Compound & Space group & System & Method & Result \\
\hline
In₂GaAlN₄ & Cm & - & PBEsol & hole effective mass mh* harmonically averaged over directions 0.290 m_e \\
Ga2AlAs3 & P3m1 & neutral Ga vacancy (site 1 of 2), 24-atom cell & PBE & average outward breathing displacement of the defect's nearest neighbours -0.196 Å; largest displacement magnitude among host-lattice atoms 0.269 Å \\